First-principles data

compound; theory; remark; electron injection barrier [eV]; hole injection barrier [eV]
Ta/AlP (110) contact; r2SCAN with HSE06 band edges; "this method failed a lab check: a barrier's change between two contacts on one III–V crystal; this method failed a lab check: a barrier's change between two nitrides or other such compounds on Si or Ge"; 0.50; 1.76